Computed values

Co8La3SrP8 (space group P4/mmm, #123) / DFT-r2SCAN / principal component of the electric field gradient at the strontium site: -2.77 ×10²¹ V/m² / asymmetry parameter of the electric field gradient at Sr: 0.00 / modulus of the strontium nuclear quadrupole coupling e²Qq/h: 20.4 MHz / frequency of the uppermost Sr NQR line: 3.40 MHz
CsBaUSe4 (space group Cmcm) / r²SCAN+rVV10 / principal component of the electric field gradient at the cesium site: -1.61 ×10²¹ V/m² / asymmetry parameter of the electric field gradient at Cs: 0.39 / modulus of the cesium nuclear quadrupole coupling e²Qq/h: 0.133 MHz / frequency of the uppermost Cs NQR line: 0.028 MHz / principal component of the electric field gradient at the barium site: -4.04 ×10²¹ V/m² / asymmetry parameter of the electric field gradient at Ba: 0.16
C14H16N10O8S2 (space group P-1, #2) / r²SCAN+rVV10 / principal component of the electric field gradient at the sulfur site: -20.3 ×10²¹ V/m² / asymmetry parameter of the electric field gradient at S: 0.42 / modulus of the sulfur nuclear quadrupole coupling e²Qq/h: 34.0 MHz / frequency of the uppermost S NQR line: 17.5 MHz
Al2Pd2Ti3 (space group R-3m, #166) / DFT-r2SCAN / principal component of the electric field gradient at the palladium site: 3.85 ×10²¹ V/m² / asymmetry parameter of the electric field gradient at Pd: 0.00 / modulus of the palladium nuclear quadrupole coupling e²Qq/h: 61.4 MHz / frequency of the uppermost Pd NQR line: 18.4 MHz / principal component of the electric field gradient at the aluminum site: 1.88 ×10²¹ V/m² / asymmetry parameter of the electric field gradient at Al: 0.00